According to DFT-PBE, neutral hydrogen in an interstitial position in ordered RuGe0.25Si0.75 (space group R3) (32-atom cell, chemical potentials of the pure elements) (remark: doubtful: it includes the strain energy of another functional's geometry) has an energy of formation of 0.83 eV. According to DFT-r2SCAN, a neutral P vacancy in InGaPSb (space group P2221) (32-atom cell, from the pure elements) (remark: doubtful) has an energy of formation of 2.41 eV. According to DFT-PBE, a neutral Li interstitial in WMoSe2Te2 (space group P3m1) (24-atom cell, from the pure elements) (remark: doubtful: it includes the strain energy of another functional's geometry) has an energy of formation of 0.38 eV. According to DFT-PBEsol, a neutral vacancy on the nitrogen sublattice in Si2N2O (space group Cmc2_1) (30-atom cell, chemical potentials of the pure elements) has an energy of formation of 5.64 eV. According to rev-vdW-DF2, a neutral platinum vacancy in Pt (space group Fm-3m) (27-atom cell, chemical potentials of the pure elements) (remark: doubtful: it includes the strain energy of another functional's geometry) has an energy of formation of 0.55 eV. As measured, Pt (Fm-3m) has a vacancy formation energy of 30 kcal/mol (average of experimental values). At the PET-OMat-S (machine-learned potential) level, a neutral tin antisite on the titanium site (site 2 of 3) in SnTi5N6 (space group C2/m) (24-atom cell, chemical potentials of the pure elements) shows an energy of formation of 6.52 eV. At the DFT-r2SCAN level, a neutral vacancy on the cobalt sublattice in CoThSi3 (space group I4mm) (25-atom cell, chemical potentials of the pure elements) shows an energy of formation of 2.93 eV. At the DFT-PBE level, a neutral magnesium antisite on the scandium site in ScMg4Na (space group F-43m) (24-atom cell, chemical potentials of the pure elements) (remark: doubtful: it includes the strain energy of another functional's geometry) shows an energy of formation of -0.25 eV. According to SevenNet-0 (machine-learned potential), a neutral N vacancy in ZrN (space group I4/mmm) (under -3% of biaxial strain in the (001) plane, 32-atom cell, Zr-rich) has an energy of formation of -0.56 eV. According to WC, a neutral vacancy on the oxygen sublattice (site 3 of 4) in NiLiP2O7 (space group C2) (33-atom cell, chemical potentials of the pure elements) (remark: doubtful: it includes the strain energy of another functional's geometry) has an energy of formation of 1.80 eV. According to PET-OMAD-S (machine-learned potential), a neutral Li vacancy in LiPd7 (space group Fm-3m) (32-atom cell, Pd-rich) has an energy of formation of 1.20 eV. According to SevenNet-0 (machine-learned potential), a neutral vacancy on the gallium sublattice in GaAlCu2S4 (space group P-3m1) (32-atom cell, chemical potentials of the pure elements) has an energy of formation of 2.65 eV. At the DFT (LDA) level, a neutral vacancy on the nitrogen sublattice (next to 1 Al, 2 Ga and 1 Sc) in Al2GaScN4 (space group Pm) (32-atom cell, chemical potentials of the pure elements) (remark: doubtful: it includes the strain energy of another functional's geometry) shows an energy of formation of 4.09 eV. At the optB88-vdW level, a neutral vacancy on the titanium sublattice (site 2 of 2) in Ti2SrBaO6 (space group R3m) (30-atom cell, chemical potentials of the pure elements) (remark: doubtful: it includes the strain energy of another functional's geometry) shows an energy of formation of 14.68 eV. At the DFT-r2SCAN level, a neutral N vacancy (site 5 of 6) in YSc3Al2N6 (space group P3m1) (48-atom cell, from the pure elements) shows an energy of formation of 4.22 eV. According to PBE+D3(BJ), a neutral vacancy on the tellurium sublattice (site 3 of 3) in ordered Sb2S1.5Te1.5 (space group P1) (40-atom cell, chemical potentials of the pure elements) has an energy of formation of 1.31 eV. According to DFT-PBEsol, a neutral As interstitial in ScInAlAs3 (space group P3m1) (24-atom cell, from the pure elements) has an energy of formation of 1.36 eV. According to DFT (LDA), a neutral vacancy on the molybdenum sublattice (next to 6 S) in Mo2S2SeTe (space group P3m1) (24-atom cell, chemical potentials of the pure elements) (remark: doubtful: it includes the strain energy of another functional's geometry) has an energy of formation of 6.76 eV. At the DFT-r2SCAN level, a neutral vacancy on the magnesium sublattice (next to 4 Te) in Mg3SeTe2 (space group I-4m2) (30-atom cell, chemical potentials of the pure elements) shows an energy of formation of 4.32 eV. At the DFT-PBE level, a neutral Ru vacancy in YRu3B2 (space group P6/mmm) (36-atom cell, from the pure elements) (remark: doubtful: it includes the strain energy of another functional's geometry) shows an energy of formation of 2.26 eV. At the SevenNet-l3i5 (machine-learned potential) level, a neutral He interstitial in Na3PaF8 (space group I4/mmm) (24-atom cell, from the pure elements) shows an energy of formation of 0.27 eV. According to DFT-PBEsol, a neutral Al interstitial in In2AlSb3 (space group P3m1) (24-atom cell, from the pure elements) has an energy of formation of 1.58 eV. According to DFT-PBEsol, a neutral zirconium antisite on the germanium site (site 2 of 2) in ZrHfGe2O8 (space group I-4m2) (36-atom cell, chemical potentials of the pure elements) (remark: doubtful) has an energy of formation of -2.79 eV. According to DFT-PBEsol, a neutral vacancy on the yttrium sublattice in pyrochlore Mn2Y2O7 (44-atom cell, chemical potentials of the pure elements) has an energy of formation of 11.20 eV. At the DFT-r2SCAN level, a neutral Al-on-In antisite (site 4 of 4) in In2Al2AsSb3 (space group Pm) (32-atom cell, from the pure elements) shows an energy of formation of -0.18 eV. At the PET-OMat-S (machine-learned potential) level, a neutral vacancy on the chlorine sublattice in InAgCs2Cl6 double perovskite (30-atom cell, chemical potentials of the pure elements) shows an energy of formation of 2.24 eV. At the SevenNet-l3i5 (machine-learned potential) level, a neutral vacancy on the cadmium sublattice (next to 1 S and 3 Te) in Cd3S2Te (space group P3m1) (biaxially strained by -3% in the (0001) plane (ordered-cell indices), supercell of 24 atoms, chemical potentials of the pure elements) shows an energy of formation of 0.80 eV. At the DFT-r2SCAN level, a neutral Hf-on-W antisite in HfTiW4 (space group F-43m) (24-atom cell, from the pure elements) (remark: doubtful: it includes the strain energy of another functional's geometry) shows an energy of formation of 0.75 eV. At the DFT-PBE level, a neutral vacancy on the oxygen sublattice (next to 4 Mg and 2 Zn) in Zn2Mg5O7 (space group C2/m) (42-atom cell, chemical potentials of the pure elements) shows an energy of formation of 5.29 eV. At the DFT-PBEsol level, a neutral vacancy on the germanium sublattice (site 3 of 7) in PbGe7 (space group P3m1) (32-atom simulation cell, Pb-rich chemical potentials) shows an energy of formation of 0.20 eV. At the MACE-MPA-0 (machine-learned potential) level, a neutral Ga vacancy in In3GaN4 (space group P3m1) (32-atom cell, from the pure elements) shows an energy of formation of 5.56 eV. According to DFT-PBE, a neutral indium antisite on the phosphorus site (next to 1 Ga and 3 In) in GaIn4P2Sb3 (space group Cm) (30-atom cell, chemical potentials of the pure elements) (remark: doubtful) has an energy of formation of 1.72 eV.